First-principles data

r²SCAN predicts that a Ga atom (bonded to 4 O; 3.60 Å from the defect) at an O vacancy holding one H (charge -1; as H on metal; the missing O was bonded to 1 In and 2 Ga; nearest metals Ga at 1.6 Å, In at 1.6 Å, Ga at 2.2 Å, In at 3.1 Å and Ga at 3.6 Å) in a-InGaZnO4 cooled at a rate of 3 × 10¹² K/s (remark: such values missed their lab check; a learned potential made the glass; metals trap two of the electrons, and in HSE06 such forms are almost never as stable as charge +1) has a ⁷¹Ga quadrupole coupling C_Q (eQV_zz/h) of 10.7 MHz and an electric field gradient asymmetry parameter of 0.64. HSE06 on r2SCAN geometries predicts that a Ga atom (bonded to 5 O; 3.84 Å from the defect) at an O vacancy (charge +2; the missing O was bonded to 3 Ga; nearest metals Ga at 1.8 Å, Ga at 2.2 Å, Ga at 2.4 Å, Ga at 2.4 Å and Ga at 3.2 Å) in Ga2O3 in the amorphous phase (remark: such values missed their lab check; a learned potential made the glass; includes a lasting rearrangement of the glass) has a ⁷¹Ga quadrupole coupling C_Q (eQV_zz/h) of 5.9 MHz. HSE06 on r2SCAN geometries gives a Ga atom (bonded to 4 O; 3.57 Å from the defect) at interstitial H (charge +1; as a hydroxyl; nearest metals Ga at 2.3 Å, Zn at 2.5 Å, Zn at 2.9 Å, In at 3.0 Å and In at 3.1 Å) in amorphous oxide with a metal composition of In:Ga:Zn = 2:2:1 (remark: such values missed their lab check; a learned potential made the glass) a ⁷¹Ga quadrupole coupling C_Q (eQV_zz/h) of -12.6 MHz. LAK on r2SCAN geometries predicts that a Ga atom (bonded to 5 O at 1.88 to 1.99 Å) in a-GaZnO (Ga:Zn = 5:1) (defect-free, quenched sample 1) (remark: such values missed their lab check; a learned potential made the glass) has a ⁷¹Ga quadrupole coupling C_Q (eQV_zz/h) of 12.0 MHz.